Calculations on randomly distributed In_Cu substitutional defects in Cu [Fm$\bar{3}$m] (N$_{defects}$/N$_{sites}$ = 25.0/100) with r²SCAN on PBEsol geometries (remark: the lattice partly rebuilt itself on relaxing; a cell changed shape, which a film might not allow) yield a rough share of the projected density of states at the Fermi level (on Cu) of 69 % and a rough share of the projected density of states at the Fermi level (on In) of 31 %.